DFT results

WTa5N6 (space group C2/m), on the lattice of WMo5N6; PBE; density of states within about 0.4 eV of the Fermi energy 0.290 states/eV per atom
AlB7Sb8 (space group P-6m2, #187); rev-vdW-DF2; density of states within about 0.4 eV of the Fermi energy 0.302 states/eV per atom
Ti2TaNbCo8 (space group R3m), at 7.5 GPa; PBEsol; density of states within about 0.4 eV of the Fermi energy 1.361 states/eV per atom
ordered Zr0.75Ti0.25N (space group P4/mmm, #123); PBEsol; density of states within about 0.4 eV of the Fermi energy 0.369 states/eV per atom
VW2Ti3N6 (space group Amm2, #38), at 4 gigapascals; PBE; density of states within about 0.4 eV of the Fermi energy 0.418 states/eV per atom
Ni3Nb4P8 (space group P-4m2, #115); PBE; density of states within about 0.4 eV of the Fermi energy 0.418 states/eV per atom
Sc3B5N8 (space group P3m1, #156); PBE+D3(BJ); density of states within about 0.4 eV of the Fermi energy 0.280 states/eV per atom
CrZr2HfF12 (space group R-3m, #166), +3.6% (0001) biaxial strain, out-of-plane dimension fixed; PBEsol; density of states within about 0.4 eV of the Fermi energy 0.596 states/eV per atom; largest local magnetic moment (spin contribution) 4.158 Bohr magnetons; strain energy 16.00 meV per atom; ⟨σ_∥⟩ (tension positive) 3.571 GPa
AsAl3B2N6 (space group P3m1, #156); r²SCAN+rVV10 (remark: doubtful); density of states within about 0.4 eV of the Fermi energy 0.229 states/eV per atom
Mo3TaSeTe7 (space group P3m1, #156); rev-vdW-DF2 (remark: doubtful); density of states within about 0.4 eV of the Fermi energy 0.285 states/eV per atom
ordered Ta0.5Nb0.5Co2 (space group P-6m2, #187); PBEsol; density of states within about 0.4 eV of the Fermi energy 1.440 states/eV per atom; spin polarisation in the vicinity of the Fermi level -3.54 %; largest local magnetic moment (spin contribution) 0.234 Bohr magnetons
RbFe2O6 (space group Fd-3m); RPBE; density of states within about 0.4 eV of the Fermi energy 0.396 states/eV per atom; spin polarisation in the vicinity of the Fermi level -37.51 %; largest local magnetic moment (spin contribution) 2.153 Bohr magnetons
ordered PtNiGe0.25Si1.75 (space group Pm, #6), -3.6% (001) biaxial strain; LDA; density of states within about 0.4 eV of the Fermi energy 0.316 states/eV per atom
Au2O3Cl (space group R-3m, #166); PBEsol (remark: doubtful); density of states within about 0.4 eV of the Fermi energy 0.861 states/eV per atom
Ti2NbMoAl12 (space group P4/mmm); PBE; density of states within about 0.4 eV of the Fermi energy 0.338 states/eV per atom
Al10TiW (space group P312, #149), uniaxial ε_[0001] = -3%, ε_⊥ = 0; PBEsol (remark: doubtful); density of states within about 0.4 eV of the Fermi energy 0.466 states/eV per atom